Computed values

Q: What does ωB97X-D3(BJ) give for the pre-reaction complex of the gas-phase ligand exchange NbBr5 + AlH(CH3)2 → NbHBr4 + Al(CH3)2Br (spin multiplicity 1)?
A: The d(Nb–Br) for the bond broken by the reaction is 2.54 Å, the Nb-Br MBO (bond broken on reaction) is 0.90, the d(Al–H) for the bond broken by the reaction is 1.60 Å, the Al-H MBO (bond broken on reaction) is 0.92, the d(Nb–H) for the bond formed by the reaction is 4.34 Å and the Mayer bond index of the Nb-H bond that the reaction creates is 0.00.

Q: What does ωB97X-D3(BJ) give for the reactant complex of the gas-phase insertion NbBr5 + SiH2 → Nb(SiH2Br)Br4 (singlet)?
A: The d(Nb–Br) for the bond broken by the reaction is 2.66 Å, the Nb-Br MBO (bond broken on reaction) is 0.66, the d(Nb–Si) for the bond formed by the reaction is 3.18 Å, the Mayer bond index of the Nb-Si bond that the reaction creates is 0.30, the d(Si–Br) for the bond formed by the reaction is 2.41 Å and the Mayer bond index of the Si-Br bond that the reaction creates is 0.72.

Q: What does ωB97X-D3(BJ) give for the pre-reaction complex of the gas-phase ligand exchange NbBr5 + AlCl3 → NbBr4Cl + AlBrCl2 (spin multiplicity 1)?
A: The d(Nb–Br) for the bond broken by the reaction is 2.63 Å, the Nb-Br MBO (bond broken on reaction) is 0.71, the d(Al–Cl) for the bond broken by the reaction is 2.11 Å, the Al-Cl MBO (bond broken on reaction) is 1.11, the d(Nb–Cl) for the bond formed by the reaction is 4.07 Å and the Mayer bond index of the Nb-Cl bond that the reaction creates is 0.03.

Q: What does ωB97X-D3(BJ) give for the encounter complex of NbBr5 and SiCl2 preceding the gas-phase insertion that yields Nb(SiBrCl2)Br4 (spin multiplicity 1)?
A: The d(Nb–Br) for the bond broken by the reaction is 2.48 Å, the Nb-Br MBO (bond broken on reaction) is 1.13, the d(Nb–Si) for the bond formed by the reaction is 2.66 Å, the Mayer bond index of the Nb-Si bond that the reaction creates is 0.69, the d(Si–Br) for the bond formed by the reaction is 3.29 Å and the Mayer bond index of the Si-Br bond that the reaction creates is 0.03.